Computed values

When ordered Pb2Zn0.5Cd0.5SnTe4 (space group I4/mmm) is calculated with PET-OMat-S (machine-learned potential) (remark: doubtful: the cell and its end members may not have kept one structure), the Pb2CdSnTe4–Pb2ZnSnTe4 mixing energy (P4/mmm endmembers as reference) is -3.633 meV/atom.